We ran BLYP on Ba2HfMnO6 [P4/mmm, No. 123] (remark: not the ground state) and found that its density of states at the Fermi level is 0.136 states/eV per atom, its spin polarisation near the Fermi level is 99.94 % and its largest spin moment on one atom is 2.674 μB.
When ZrCuPb [P63/mmc, No. 194] ((0001) biaxial strain, ε = +2.4%) is calculated with PBE, the lattice constant a is 4.700 Å, the lattice constant c is 6.370 Å, the density is 9.864 g/cm³, the mean distance to the nearest neighbour is 2.858 Å, the shortest distance from Cu to its first shell of neighbours is 2.714 Å and the longest distance from Cu to its first shell of neighbours is 2.714 Å.
When a two-dimensional (2D) nanosheet of ordered W0.5Mo0.5SSe (+3.2% uniaxial strain along the shortest lattice vector) is calculated with r2SCAN, the lowest optical phonon at the zone centre (negative if imaginary) is 116.2 cm⁻¹.
When Mg2GeZnS4 [P4mm, No. 99] ([100]–[001] shear strain: +3%) is calculated with PBEsol, the density of states within about 0.2 eV of the Fermi level is 0.051 states/eV per atom, the energy relative to the unstrained cell is 2.107 meV/atom and the shear stress is 1.291 GPa.
When AgYS2 [R-3m, No. 166] (using the NaYS2 cell parameters) is calculated with PET-MAD-S 1.6 (machine-learned potential), the elastic constant C11 is 107.5 GPa, the elastic constant C12 is 45.03 GPa, the elastic constant C13 is 36.44 GPa, the elastic constant C33 is 70.87 GPa and the elastic constant C44 is -7.79 GPa.
When SrFe2ZrO6 [P4/mmm, No. 123] (P = 8 GPa) is calculated with PBEsol, the volume is 10 Å³/atom.
We ran PBE on NaBiSn2O6 [P4mm] (at 1.5 GPa) and found that its calculated band gap is 1.0 eV.
Experiment gives AlSb (zincblende, F-43m) a smallest direct gap of 2.22 eV. We ran PBE on wurtzite AlSb and found that its calculated smallest direct gap is 0.936 eV.